At the r²SCAN+rVV10 level, SiH(NMe2)3 adsorbed on Si(110), with one H on each top Si atom (coverage 0.80 per nm², intact) shows a net Bader charge of the adsorbate of 0.00 e and a vacuum level shift upon adsorption of -0.31 eV.

At the rev-vdW-DF2 level, CHCHCHC adsorbed on Ru(10-11) shows a net Bader charge of the adsorbate of -1.00 e, a Δφ on adsorption at 0.93 nm² per adsorbate of -0.53 eV and an ω_max of the adsorbate (harmonic) of 3039 cm-1.

According to rev-vdW-DF2, Al(CH3CH(CH2)CH3)(Me-amd) adsorbed on Al/Rh-terminated RhAl(110) (Me-amd: N,N'-dimethylacetamidinate) has a net Bader charge of the adsorbate of 0.50 e, a Δφ on adsorption at 1.77 nm² per adsorbate of -0.90 eV and an ω_max of the adsorbate (harmonic) of 3045 cm-1.

According to rev-vdW-DF2, CH₃CH₂CH₂C adsorbed on the Co (0001) facet has a net Bader charge of the adsorbate of -0.42 e, a Δφ on adsorption at 0.85 nm² per adsorbate of -0.66 eV and an ω_max of the adsorbate (harmonic) of 3008 cm-1.

At the r²SCAN+rVV10 level, MoOCl4 adsorbed on bare β-Mo2N(001) (coverage 0.69 per nm², intact) (remark: the surface is metastable, as it has a lower form) shows a net Bader charge of the adsorbate of -1.61 e and a work function shift upon adsorption of 1.29 eV.

According to r²SCAN+rVV10, aniline adsorbed on fluorinated α-Al2O3(0001), with 15.3 bridging F per nm² (coverage 0.73 × 10¹⁴ cm⁻², molecular state) has a net Bader charge of the adsorbate of 0.05 e and a vacuum level shift upon adsorption of -0.25 eV.

At the r²SCAN+rVV10 level, HfCl₄ adsorbed on GaN(0001) with 3/4 ML F (three F per four top Ga atoms) (coverage 0.95 × 10¹⁴ cm⁻², molecular state) (remark: the slab has an unscreened polarization field; a bond of the surface opens) shows a net Bader charge of the adsorbate of 0.28 e and a vacuum level shift upon adsorption of 0.05 eV.

According to rev-vdW-DF2, IrH adsorbed on Si-terminated IrSi(011) (axes b < a < c) has a net Bader charge of the adsorbate of -0.89 e, a Δφ on adsorption at 1.57 nm² per adsorbate of 0.07 eV and an ω_max of the adsorbate (harmonic) of 2032 cm-1.